[ωB97M-V without VV10//ωB97X-D3(BJ)] gaseous Cr(CO)5(NCMe), name: (acetonitrile)pentacarbonylchromium (remark: not checked against measurements): mean static electronic polarisability = 21.7 Å^3
[ωB97M-V without VV10//ωB97X-D3(BJ)] gaseous Sc(NEtMe)2(OH), name: bis(ethylmethylamido)(hydroxo)scandium (remark: not checked against measurements): mean static electronic polarisability = 20.3 Å^3